We ran r2SCAN on HSE06 geometries on carbon at the nitrogen position paired with lithium at the aluminum position in 2H-aluminum nitride (charge 0, spin 1/2, about Cs symmetry, nucleus: N with 4 Al at 1.86 to 1.88 Å, 2.79 Å from the atom with the most spin, mean of 2 alike) (remark: this charge is never the stable one) and found that its ¹⁴N nuclear quadrupole coupling constant is 0.52 MHz and its spin density integrated over the atom's Voronoi cell is 0.028 electrons.